{"formula": "HfMo2Si2C5", "sg": "No. 156", "case": "on the lattice of TiMo2Si2C5", "xc": "hybrid DFT (HSE06)", "remark": "without LO-TO splitting", "highest-frequency Γ mode without LO–TO splitting [cm^-1]": 856}
{"formula": "TiCuAl2", "sg": "No. 123", "xc": "DFT (r2SCAN)", "remark": "without LO-TO splitting", "highest-frequency Γ mode without LO–TO splitting [cm^-1]": 387}
{"formula": "AlGa3N3As", "sg": "Cm", "case": "on the lattice of AlGa3N3P", "xc": "DFT (PBEsol)", "remark": "without LO-TO splitting", "highest-frequency Γ mode without LO–TO splitting [cm^-1]": 624}
{"formula": "ZnGa2STe2Se", "sg": "No. 1", "xc": "DFT (r2SCAN)", "remark": "without LO-TO splitting", "highest-frequency Γ mode without LO–TO splitting [cm^-1]": 318}
{"formula": "La2FeZnO6", "sg": "No. 148", "case": "at 15 GPa", "xc": "CHGNet 0.3.0 (machine-learned potential)", "remark": "without LO-TO splitting", "highest-frequency Γ mode without LO–TO splitting [cm^-1]": 613}
{"formula": "monoclinic As2Se3", "sg": "P21/c", "case": "+2.25% biaxial strain in the (010) plane, other dimensions held", "xc": "r2SCAN+D3(BJ)", "remark": "without LO-TO splitting", "highest-frequency Γ mode without LO–TO splitting [cm^-1]": 282}
{"formula": "LaH2I", "sg": "No. 164", "case": "+5.4% shear strain between [11-20] and [0001]", "xc": "DFT (LDA)", "remark": "without LO-TO splitting", "highest-frequency Γ mode without LO–TO splitting [cm^-1]": 1070}
{"formula": "Y4Hf3ZrAs4", "sg": "No. 12", "xc": "PET-OMat-S (machine-learned potential)", "remark": "without LO-TO splitting", "highest-frequency Γ mode without LO–TO splitting [cm^-1]": 217}
{"formula": "CsCl-type SrTe", "sg": "No. 221", "xc": "DFT (r2SCAN)", "remark": "without LO-TO splitting", "highest-frequency Γ mode without LO–TO splitting [cm^-1]": 75}
{"formula": "Ti3InN", "sg": "No. 65", "xc": "MACE-MPA-0 (machine-learned potential)", "remark": "without LO-TO splitting", "highest-frequency Γ mode without LO–TO splitting [cm^-1]": 526}
{"formula": "CdB2TiO6", "sg": "No. 148", "xc": "SevenNet-0 (machine-learned potential)", "remark": "without LO-TO splitting", "highest-frequency Γ mode without LO–TO splitting [cm^-1]": 1153}
{"formula": "CsGaSe2", "sg": "No. 15", "case": "at 1 GPa", "xc": "DFT (r2SCAN)", "remark": "without LO-TO splitting", "highest-frequency Γ mode without LO–TO splitting [cm^-1]": 292}